- monoclinic IrRhP4 (iridium rhodium phosphide) (space group Pc, #7): LC-ωPBE median of the energy distribution of optical transitions 9.387 eV
- triclinic NaTeAsO5 (space group P-1, #2): LC-ωPBE median of the energy distribution of optical transitions 15.36 eV
- orthorhombic BaLaCuS3 (barium lanthanum copper sulfide) (space group Cmcm, #63): GW (G0W0 from r2SCAN) median of the energy distribution of optical transitions 6.455 eV
- monoclinic Mg4CdBeS3Te3 (space group Cm, #8): r2SCAN50 median of the energy distribution of optical transitions 8.950 eV
- tetragonal ordered Cd0.2Mg0.8O (space group I-4, #82): Hartree-Fock median of the energy distribution of optical transitions 19.63 eV
- cubic ordered Sc0.25Ga0.75N (space group P-43m, #215): DFT (r2SCAN) median of the energy distribution of optical transitions 6.794 eV, ΔE_mix vs. F-43m ScN and F-43m GaN 64.05 meV/atom
- monoclinic Sc4TaNb3O16 (scandium tantalum niobium oxide) (space group C2, #5): DFT-PBEsol median of the energy distribution of optical transitions 6.683 eV, ΔE_mix vs. Pnc2 ScTaO4 and Pnc2 ScNbO4 0.424 meV/atom
- monoclinic Sn4Hg2SeS2Te3 (space group Pm, #6): mBJ median of the energy distribution of optical transitions 2.480 eV